SnGePb6 in P-42m / DFT (LDA) / enthalpy of formation 0.28 eV/atom
PZT 50/50 (Pb₂ZrTiO₆) in Amm2 / revPBE (remark: doubtful: it includes the strain energy of another functional's geometry) / enthalpy of formation -2.23 eV/atom
CoPtCu in I4mm / DFT-PBE / enthalpy of formation 0.00 eV/atom
PbSi₁₁ in P3m1 / SevenNet-l3i5 (machine-learned potential) / enthalpy of formation 0.14 eV/atom
SnGe₂Te₃ in Immm / PET-OMat-S (machine-learned potential) / enthalpy of formation -0.14 eV/atom
Ni₂GdSi₃ in P6/mmm / PET-OMat-S (machine-learned potential) / enthalpy of formation -0.62 eV/atom
CdZn3O4 in R3m / revTPSS (remark: doubtful: it includes the strain energy of another functional's geometry) / enthalpy of formation -1.21 eV/atom
Mn3CuN in P-4m2 / DFT (r2SCAN) (remark: doubtful: it includes the strain energy of another functional's geometry) / enthalpy of formation -0.32 eV/atom
silver selenide (Ag₂Se) in Cmce / rev-vdW-DF2 (remark: doubtful: it includes the strain energy of another functional's geometry) / enthalpy of formation -0.01 eV/atom [experiment: Ag2Se (P212121): formation enthalpy = -38 kJ/mol (298 K)]
barium hafnium sulfide (BaHfS₃) in P6₃/mmc / rev-vdW-DF2 (remark: doubtful: it includes the strain energy of another functional's geometry) / enthalpy of formation -1.97 eV/atom
In3AlBi4 in P3m1 / MS2 (remark: doubtful: it includes the strain energy of another functional's geometry) / enthalpy of formation 0.07 eV/atom
ZrSiC₂ in P6₃mc / DFT-PBE / enthalpy of formation -0.01 eV/atom
YSc2AlN4 in Cm / PET-MAD-S 1.6 (machine-learned potential) / enthalpy of formation -1.85 eV/atom
Fe₆YNaO₈ in R3̄ / PBE+U / enthalpy of formation -1.82 eV/atom
La2Cl3Br3 in Pm / PET-MAD-S 1.6 (machine-learned potential) / enthalpy of formation -2.63 eV/atom
BiSb₅Te₆ in P3m1 / DFT (LDA) (remark: doubtful: it includes the strain energy of another functional's geometry) / enthalpy of formation -0.10 eV/atom